First-principles data

crystal	symmetry	case	expt.	functional	remark	result
BaSr3TiCoO8	#38	-	-	DFT-PBEsol	doubtful: the average over energy may be far from the value at the Fermi level itself, and can even change the other way	D(E) averaged from about 0.4 eV below to about 0.4 eV above EF 0.325 states/eV per atom
Rb2InBiI6	Fm-3m	-	-	PET-OMat-S (machine-learned potential)	-	maximum zone-centre phonon frequency ω_max of the modelled cell 113.0 1/cm
NbO-type WN	-	neutral H interstitial, supercell size: 48 atoms	-	DFT-r2SCAN	-	maximum host-atom displacement Δr_max 0.158 Å
FeRhPd	#129	(1 0 0) surface, thickness t = 6.7 Å	-	PET-OMat-S (machine-learned potential)	-	surface energy γ 2.00 J/m²
Cu3AsSe4	I-42m	-	a = 5.57, c = 10.957 Å (tetragonal, sphalerite-like)	DFT-r2SCAN	-	cell length a 5.564 Å; cell length c 11.06 Å
LaNi2In	#194	Ba substitutional on La, 1 of 8 replaced	-	DFT-r2SCAN	doubtful	substitutional energy 1.08 eV
BiSb3Te6	#6	-	-	r2SCAN+D3(BJ)	-	cell length a 7.463 Å; b-axis lattice constant 4.301 Å; cell length c 10.77 Å; theoretical density 6.604 g/cc; mean nearest-neighbour distance 3.013 Å; interaxial angle β in the conventional cell 102.9 °
LaY4Se5	#166	(11-20) surface, thickness t = 8.1 Å	-	r2SCAN+D3(BJ)	-	work function Φ 2.74 eV
A15 V3Au	-	Ti substitutional on Au, 1 of 8 replaced	-	DFT-HSE06	-	substitutional energy -0.57 eV
La3FeAl3Si2	#189	-	-	DFT-PBEsol	without LO-TO splitting	highest optical phonon frequency at Γ 305 1/cm
InAl3P3Sb	#160	(11-20) surface, thickness t = 4.1 Å	-	DFT-PBEsol	-	surface energy γ 0.60 J/m²
HfTiMoNi	#216	(1 1 0) surface, thickness t = 6.6 Å	-	DFT-r2SCAN	-	work function Φ 4.34 eV
Au2Ag3	#166	(10-11) surface, thickness t = 9.9 Å	-	DFT-HSE06	-	work function Φ 4.45 eV
MnTa2F12	P-1	sheet, 1 layer	-	DFT-HSE06	-	valence band maximum below the vacuum level 9.00 eV
Cu4Zn2SiGeS8	#38	-	-	MACE-MPA-0 (machine-learned potential)	-	enthalpy of formation -0.50 eV atom⁻¹
Ti3Mo2Ni	#123	Cr substitutional on Mo, 1 of 8 replaced	-	DFT-PBEsol	-	substitutional energy 0.35 eV